Calculated properties

With r2SCAN+DMFT at 600 K, we obtain for TiTaN (space group No. 156) a DMFT magnetic-ion character of the band-edge states (lesser of the two edge values, 0 if there is no gap or a broad band defines it) of 0.00 %.

Calculations on Cu3Cr3Te8 (space group No. 166) with r2SCAN meta-GGA yield a magnetization M of 0.00 μ_B/atom.